Simulation summary

monoclinic Mg<sub>3</sub>P<sub>4</sub>W (space group C2/c) | r2SCAN+rVV10 | magnetic moment: 0.00 μB per atom
hexagonal MgN<sub>4</sub>Ta<sub>2</sub> (space group P6<sub>3</sub>mc) | r2SCAN | magnetic moment: 0.00 μB per atom
triclinic La<sub>2</sub>RhSe<sub>6</sub>Zn (space group P1) | r2SCAN+rVV10 | magnetic moment: 0.00 μB per atom
ZnScGaZrN4 (space group R3m) | r2SCAN | magnetic moment: 0.00 μB per atom
Ca2TiSe4 (space group P21) | r2SCAN | magnetic moment: 0.00 μB per atom
La2MoO6 (space group P-1) | r2SCAN | magnetic moment: 0.00 μB per atom
monoclinic GeP<sub>2</sub>Sr<sub>5</sub> (space group C2/c) | r2SCAN | magnetic moment: 0.00 μB per atom
trigonal Cr<sub>2</sub>Se<sub>5</sub>W (space group P-3) | r2SCAN+rVV10 (remark: the magnetic order is undecided) | magnetic moment: 0.75 μB per atom